Simulation summary

ordered SrTa₀.₅Nb₀.₅O₃ in P4/mmm, tetragonal, neutral vacancy on the oxygen sublattice (next to 1 Nb and 1 Ta), 30-atom cell; HSE06 hybrid DFT; DOS within ~0.4 eV of E_F 0.193 states/eV per atom
SrScPt₂Ga₂ in P-3m1, trigonal; PET-OMat-S (machine-learned potential); average volume per atom 21.1 Å^3/atom
Nb4CuSi in P4/mcc, Ag substituting for Cu, 1 in 8; PET-OMat-S (machine-learned potential); ΔE_sub 1.15 eV
(110) Ti₂NbC surface in C2/m, monoclinic, 10.3 Å film; rev-vdW-DF2; workfunction 3.60 eV